We ran r²SCAN on a neutral vacancy on the aluminum sublattice (next to 9 Al and 2 Mn) in Al12CoMn (Amm2) (supercell size: 28 atoms, reference: pure elements) and found that its formation energy is 1.6 eV.